{"formula": "Ca₂AuC₈", "sg": "R3̄m", "xc": "r²SCAN", "shear modulus μ [GPa]": 67, "Young's modulus (Y) [GPa]": 165}
{"formula": "CaAuC₄", "sg": "Pmma", "xc": "r²SCAN, for its lowest face", "surface energy γ [J/m²]": 0.21, "Φ [eV]": 3.06}
{"formula": "Ti₂FeH₂(103)", "sg": "I4/mmm", "case": "slab: large", "xc": "r²SCAN", "energy of chlorine adsorption with the regularized-restored SCAN (r²SCAN) functional [eV]": -2.66, "OH adsorption energy using the regularized-restored SCAN (r²SCAN) functional [eV]": -2.27, "atomic chlorine adsorption energy minus OH adsorption energy from the r²SCAN meta-GGA [eV]": -0.39}
{"formula": "La3AsTe3", "sg": "P213", "xc": "r²SCAN+rVV10", "density ρ [g cm⁻³]": 6.73, "formation energy with respect to competing phases [meV atom⁻¹]": 17, "cohesive energy E_c [eV atom⁻¹]": 5.18}
{"formula": "Sc2TaCO2", "sg": "P63/mmc", "case": "(10-14) surface", "xc": "r²SCAN", "remark": "perhaps lowered by a distortion", "surface energy per unit area [J/m²]": 0.97}
{"formula": "SnV₂O₇", "sg": "P2₁", "xc": "r²SCAN", "cell volume per atom [A^3/atom]": 16.3}
{"formula": "Th2MoN3", "sg": "Immm", "xc": "r²SCAN", "density ρ [g cm⁻³]": 10.96, "formation energy with respect to competing phases [meV atom⁻¹]": 81, "cohesive energy E_c [eV atom⁻¹]": 6.74, "density of states at the Fermi level [per eV per atom]": 0.35}
{"formula": "Al4GeO8", "sg": "F-43m", "xc": "r²SCAN", "magnetic moment per atom [μB/atom]": 0.00}